DFT results

## In2GaPSb2 (I-4m2), (100) surface, 6.6 Å film
DFT-r2SCAN results
surface formation energy: 0.56 J m⁻²

## Ta$_{4}$InC$_{2}$As (P$\bar{6}$m2, no. 187)
DFT-PBEsol results
density of states within about 0.4 eV of the Fermi energy: 0.372 states/eV per atom

## TaCuZn$_{2}$ (P4mm, no. 99), $\mathrm{Li_{Zn}}$ (next to 4 Ta and 8 Zn), sublattice concentration 1/16
DFT-PBEsol results
substitution energy E$_{sub}$: 0.40 eV

## YPt$_{2}$Cu (P4/mmm, no. 123), $\mathrm{Ag_{Pt}}$, sublattice concentration 1/16
DFT (LDA) results
remark: doubtful: it includes the strain energy of another functional's geometry
substitution energy E$_{sub}$: 1.84 eV

## BaMg$_{2}$AgSi(100) surface (I4mm, no. 107), 4.5 Å thin film
DFT-HSE06 results
calculated energy gap: 0.00 eV

## B2 ScCo(110) surface, 13.0 Å thin film
WC results
calculated energy gap: 0.00 eV
measured: bulk ScCo (CsCl type, Pm-3m): band gap = 0 eV (a metal, no gap)

## TiMo$_{3}$ (Cmmm, no. 65), $\mathrm{V_{Mo}}^{0}$ (next to 6 Mo and 2 Ti), 36-atom supercell, Mo-rich conditions
DFT-r2SCAN results
defect formation enthalpy ΔH$_{f}$: 3.53 eV

## Sc$_{2}$Ni$_{2}$In, (100)-cut slab, thickness t ≈ 7 Å (ordered-cell indices)
DFT (LDA) results
density of states within about 0.2 eV of the Fermi energy: 0.747 states/eV per atom

## SrLa$_{2}$Sn$_{2}$ (P4/mbm, no. 127), $\mathrm{Sb_{Sn}}$, sublattice concentration 1/12
vdW-DF-cx results
density of states within about 0.4 eV of the Fermi energy: 0.817 states/eV per atom

## Zr4C3O (Cmmm), neutral C vacancy (site 2 of 2), 32-atom cell
DFT (LDA) results
density of states within about 0.4 eV of the Fermi energy: 0.278 states/eV per atom

## Ca$_{5}$Al$_{4}$ (C2/m, no. 12), $\mathrm{V_{Al}}^{0}$ (next to 2 Al), calculated in a cell of 36 atoms
DFT-HSE06 results
density of states within about 0.4 eV of the Fermi energy: 0.518 states/eV per atom

## Ti2MnTe6 (C2/m), sheet, 1 layer
HISS results
net magnetization: 0.39 Bohr magnetons per atom